| crystal | symmetry | system | observed | theory | remark | result |
|---|---|---|---|---|---|---|
| VPd₆Au₂ | No. 12 | under +4.5% shear between [001] and [010] | - | PBEsol | - | calculated energy gap 0.0 eV |
| PdCo₂Sn₄ | No. 12 | under biaxial strain of +0.8% in the (100) plane | - | PBEsol | - | density of states N(E) averaged over approximately EF ± 0.2 eV 0.664 states/eV per atom; E_strained − E_unstrained 1.524 meV/atom; average in-plane stress (tensile positive) 1.560 GPa |
| Co₃Sn₂Sb | No. 123 | - | - | PBEsol | - | spin polarisation of the electronic states near the Fermi level -44.65 %; highest spin moment of any atom 0.622 μB |
| LaY₂Co₂B₂O₃ | No. 139 | under biaxial strain of +0.5% in the (001) plane | - | r2SCAN | - | ε⊥ (normal to the (001) plane) -0.453 % |
| NbFe2Co8 | C2/m | - | - | PET-OMat-S (machine-learned potential) | without LO-TO splitting | highest phonon wavenumber at q = 0 (without LO–TO splitting) 266 1/cm |
| ZrO₂ | No. 29 | (010) biaxial strain, ε∥ = +3%, ε⊥ = 0 | ZrO2 (phase not stated): band gap 5.8 eV (gate oxide) | revTPSS | - | calculated energy gap 4.2 eV |
| Ni₄In₃Sn₂Sb | No. 156 | under biaxial strain of -1.2% in the (0001) plane | - | PBEsol+DMFT | - | max. long-lived d moment (PM state) 0.038 μB; maximum instantaneous local moment of a d shell 0.963 μB; m*/m_band 1.165 |
| Ga3N2As | R3 | at 3 GPa | - | HSE06 | - | calculated minimum direct band gap 0.629 eV |
| alpha-Zn₃P₂ | - | [001] axis strained uniaxially by +2.4% | unstrained Zn3P2 (Zn3P2 type, P42/nmc): a = 8.11, c = 11.47 Å; unstrained Zn3P2 (tetragonal, P42/nmc): density 4.54 g/cm³ (calculated from unit cell) | r2SCAN | - | a-axis length 7.978 Å; lattice parameter c 11.59 Å; crystallographic density Dx 4.649 g/cm³; mean NN distance 2.346 Å; distance from phosphorus to the closest atom in its first coordination shell 2.316 Å; distance from P to its farthest first-shell neighbor 2.609 Å |
| RuAg2Cu3 | P3m1 | -1.2% biaxial strain in the (0001) plane | - | r2SCAN-L | doubtful | highest spin moment of any atom 0.753 μB |
| Al₂SbP | No. 122 | - | - | HSE06 | - | average volume per atom 26 Å^3/atom |
| ErNiGa₅ | No. 123 | constrained to the ScNiGa₅ lattice | - | SevenNet-0 (machine-learned potential) | - | compression modulus 90 GPa |
| Pt₇In | No. 225 | - | - | LDA | doubtful | density of states N(E) averaged over approximately EF ± 0.2 eV 1.134 states/eV per atom |
| YCuNiGe2 | I-4m2 | - | - | PBEsol | - | average volume per atom 16 Å^3/atom |
| Ni₃GeTe₂ | No. 194 | - | - | r2SCAN+rVV10 | - | density of states N(E) averaged over approximately EF ± 0.4 eV 0.540 states/eV per atom |
| HfTiNi2Si2 | Amm2 | +1.5% biaxial strain in the (001) plane | - | r2SCAN | - | distance from Ti to its farthest first-shell neighbor 2.698 Å; ε⊥ (normal to the (001) plane) -1.808 % |